Simulation summary

monoclinic Cs2H2STe in Pm; DD-r2SCANH; calculated energy gap 5.1 eV
rhombohedral Y3Sc2Ga2N7 in R-3m; HSE06; calculated energy gap 1.4 eV